Formula, Symmetry, Case, Theory, Calculated Eg [eV], measured
Cd2Zn3SSe4, R3m, -, TASK, 2.30, -
MgBaSbF, #129, -, DD-r2SCANH, 2.16, -
Ni-Cu compound NiCu, #38, -, HSE06, 0.00, -
Rb₂SeCl₄IBr, #107, applied [100]–[001] shear of +1.5%, DD-r2SCANH, 3.12, -
hcp Ca, -, -, HSE12s, 0.00, "Ca (phase not stated): band gap 0 eV (metallic, no gap)"
Pb3SnTe4, C2/m, -, HISS, 0.95, -
Y₄AsSb₃, #65, -, LDA, 0.00, -
Al₅GaPAs₅, #156, "(0001) biaxial strain, ε = +2.4%", GW (G0W0@r2SCAN), 1.99, -
titanium nickel silicide Ti₂NiSi, #123, -, PBEsol, 0.00, -
InB₃As₄, #115, -, HSE06, 0.68, -
titanium platinum lead silicide Ti₂Pt₂PbSi, #160, -, PBE0, 1.76, -
calcium bismuth oxide Ca₄Bi₂O, #139, applied [001]–[110] shear of +6.75%, PBE0, 1.92, -
hafnium sulfide Hf₂S, #194, "(0001) biaxial strain, ε = +0.75%", HSE06, 0.00, -
SrSiAs₂, #122, -, GLLB-SC, 1.80, -
Fr2CaCl4, I4/mmm, -, PBE0, 6.79, -
Ru₂GeSb, #26, -, PBEsol, 0.00, -